* Al in Fm3̄m, #225, Os_Al at the 60° 1/2⟨110⟩ dislocation, 1/2⟨110⟩(111) slip system, dislocation line along ⟨110⟩, one defect every 8.5 Å along the dislocation: PBEsol distance from Os to its nearest atom (at the core) 2.62 Å, Löwdin charge of Os (at the core) 0.13 e, distance of its best site from the core's centre 2.9 Å, excess Voronoi volume of its best site in the clean core -2.3 %